Q: What does rev-vdW-DF2 give for the N2H4* → 2 NH2* step on Mo(110) bearing an adlayer of 2.9 (CH3)3CN/nm² (supercell area of 1.75 nm²) (remark: this method missed its lab check on clean surfaces' barriers; any barrier to entering the layer is left out)?
A: The energy of the transition state relative to the gas-phase reactant is -0.81 eV.